Computed values

r2SCAN+rVV10 run on Rb2SnTe2S (space group P-1) finished: average QTAIM atomic volume of Rb = 30.8 Å3, average QTAIM atomic volume of Sn = 22.9 Å3, average QTAIM atomic volume of Te = 57.5 Å3, average QTAIM atomic volume of S = 38.6 Å3
DFT (r2SCAN) run on Ag8In2Ga intermetallic (space group C2/m) finished: average QTAIM atomic volume of Ag = 18.1 Å3, average QTAIM atomic volume of In = 18.9 Å3, average QTAIM atomic volume of Ga = 16.0 Å3
r2SCAN+rVV10 run on HgMnTe2 (space group R3m) finished: average QTAIM atomic volume of Hg = 31.2 Å3, average QTAIM atomic volume of Mn = 12.3 Å3, average QTAIM atomic volume of Te = 32.1 Å3
DFT (r2SCAN) run on lanthanum indium carbide La9In4C (space group I4/m) finished: average QTAIM atomic volume of La = 29.2 Å3, average QTAIM atomic volume of In = 43.5 Å3, average QTAIM atomic volume of C = 18.2 Å3
DFT (r2SCAN) run on lead titanium oxide Pb2TiO4 (space group Pnma) finished: average QTAIM atomic volume of Pb = 23.4 Å3, average QTAIM atomic volume of Ti = 8.8 Å3, average QTAIM atomic volume of O = 17.2 Å3
DFT (r2SCAN) run on cesium rubidium vanadium oxide Cs2Rb2V2O7 (space group C2/m) finished: average QTAIM atomic volume of Cs = 34.0 Å3, average QTAIM atomic volume of Rb = 26.0 Å3, average QTAIM atomic volume of V = 7.7 Å3, average QTAIM atomic volume of O = 18.5 Å3
r2SCAN+rVV10 run on LaThN2I (space group P21/m) finished: average QTAIM atomic volume of La = 22.4 Å3, average QTAIM atomic volume of Th = 22.5 Å3, average QTAIM atomic volume of N = 16.7 Å3, average QTAIM atomic volume of I = 49.4 Å3
DFT (r2SCAN) run on Y2Ni3RhGa4 intermetallic (space group P-4m2) finished: average QTAIM atomic volume of Y = 15.3 Å3, average QTAIM atomic volume of Ni = 16.2 Å3, average QTAIM atomic volume of Rh = 20.2 Å3, average QTAIM atomic volume of Ga = 15.9 Å3
DFT (r2SCAN) run on MgAl2SiN4 (space group I-42m) finished: average QTAIM atomic volume of Mg = 5.0 Å3, average QTAIM atomic volume of Al = 3.9 Å3, average QTAIM atomic volume of Si = 3.3 Å3, average QTAIM atomic volume of N = 17.0 Å3
DFT (r2SCAN) run on Sr2Cu3 (space group Cmcm) finished: average QTAIM atomic volume of Sr = 22.1 Å3, average QTAIM atomic volume of Cu = 26.4 Å3
DFT (r2SCAN) run on titanium nitride Ti3N (space group R-3c) finished: average QTAIM atomic volume of Ti = 14.5 Å3, average QTAIM atomic volume of N = 11.7 Å3
DFT (r2SCAN) run on SrZn4Ga2 intermetallic (space group Cmmm) finished: average QTAIM atomic volume of Sr = 18.7 Å3, average QTAIM atomic volume of Zn = 16.9 Å3, average QTAIM atomic volume of Ga = 21.2 Å3
DFT (r2SCAN) run on Li5BrO6 (space group C2/m) finished: average QTAIM atomic volume of Li = 2.9 Å3, average QTAIM atomic volume of Br = 7.0 Å3, average QTAIM atomic volume of O = 13.3 Å3
r2SCAN+rVV10 run on B5H11 (space group P21/c) finished: average QTAIM atomic volume of B = 4.8 Å3, average QTAIM atomic volume of H = 10.1 Å3
r2SCAN+rVV10 run on copper nickel manganese telluride CuNiMnTe3 (space group P21/m) finished: average QTAIM atomic volume of Cu = 13.9 Å3, average QTAIM atomic volume of Ni = 12.5 Å3, average QTAIM atomic volume of Mn = 12.1 Å3, average QTAIM atomic volume of Te = 32.8 Å3
DFT (r2SCAN) run on potassium silver neptunium sulfide KAgNpS3 (space group Cmcm) finished: average QTAIM atomic volume of K = 21.9 Å3, average QTAIM atomic volume of Ag = 19.7 Å3, average QTAIM atomic volume of Np = 19.1 Å3, average QTAIM atomic volume of S = 30.1 Å3